Computed values

With hybrid DFT (HSE06), we obtain for Cu2Ag2TiTe4 in C2 a median energy of the optical transitions of 4.016 eV and an energy of mixing from Cu4TiTe4 and Ag4TiTe4 in the I-42m structure of 1.716 meV/atom.
Calculations on a neutral Se-on-S antisite defect (Se_S) (site 3 of 4) in Zn5CdS4Se2 in Pm, no. 6 (24-atom cell, from the pure elements) with hybrid DFT (HSE06) (remark: doubtful: it includes the strain energy of another functional's geometry) yield a formation energy of 0.19 eV.
With DFT (r2SCAN), we obtain for a (100)-oriented surface of Cu7Ni3 in C2/m, no. 12 (12.4 Å film) a work function of 4.34 eV.
With vdW-DF-cx, we obtain for a (010)-oriented surface of SrZrSe3 (strontium zirconium selenide) in Pnma, no. 62 (5.9 Å film) a calculated band gap of 1.49 eV.
With HSEsol, we obtain for a (010)-oriented surface of NiCoRu2Ge4 in Cm, no. 8 (3.7 Å film) (remark: doubtful: it includes the strain energy of another functional's geometry) a surface energy of 1.82 J/m².
Calculations on Sr2Pt4Zn3Al in P-4m2 with DFT (LDA) yield a density of states within about 0.4 eV of the Fermi level of 0.331 states/eV per atom.
With SCAN+rVV10, we obtain for a neutral Sb-on-Ga antisite defect (Sb_Ga) in Al5GaSb6 in R3, no. 146 (48-atom cell, from the pure elements) (remark: doubtful: it includes the strain energy of another functional's geometry) a formation energy of 1.60 eV.
Calculations on CdRb2F4 in I4/mmm, no. 139 with r²SCAN+rVV10 yield a hole mass (harmonic mean over directions) of 0.979 m_e.